First-principles data

Compound	Space group	Case	Functional	Remark	Result
AgBHg2Se4	I-4	biaxial ε_∥ = +1.6%, (001) plane	optPBE-vdW	-	volume 25.6 Å3/atom
MgMn6Se5Te2	R3m	-	DFT-r2SCAN	not the ground state	maximum atom-resolved spin moment 4.582 μ_B
CdLiPS4	I-4	at the lattice parameters of LiCdPSe4	DFT-r2SCAN	without LO-TO splitting	maximum zone-center phonon frequency (no LO-TO splitting) 517 1/cm
AlAsC2W4	P-6m2	-	MS2	-	DOS within ~0.2 eV of E_F 0.590 states/eV per atom
GeLa2Rh3	R-3m	biaxial ε_∥ = -1.5%, (0001) plane	DFT-r2SCAN	-	DOS within ~0.2 eV of E_F 0.490 states/eV per atom; energy relative to the unstrained structure 5.335 meV atom⁻¹; average in-plane normal stress (+ tensile, − compressive) -3.047 GPa
CaMgAl	P-62m	-	DFT-r2SCAN	doubtful	DOS within ~0.2 eV of E_F 0.509 states/eV per atom
ordered Mg0.75Zn0.25O	P-43m	at 8 gigapascals	DFT-PBEsol	-	volume 11.2 Å3/atom
Ba3HfTi2O9	P-3m1	-	DFT-PBEsol	-	electron effective mass 0.62 mₑ
NiPtSi	P4/nmm	-	DFT-PBEsol	-	bulk modulus B 235 GPa
CdInIr4Si2Sr4	I4mm	-	DFT-r2SCAN	-	volume 24.4 Å3/atom
Ru2Si4TiV	P4/mmm	-	PBEsol+DMFT	-	calculated bandgap 0.00 eV
Mo2V	I4/mmm	-	DFT-r2SCAN	-	room-temperature resistivity 4.8 uOhm cm